Simulation summary

Within GW (G0W0 from HSE06), monoclinic GeBr4 (C2/c, #15) (at a pressure of 8 GPa) is found to have a calculated band gap of 4.88 eV. monoclinic Ag3Cl5 (C2/m, #12) (ε_[010] = +3%, uniaxial) was studied in DFT-HSE06, where its density of states within about 0.2 eV of the Fermi level equals 0.169 states/eV per atom.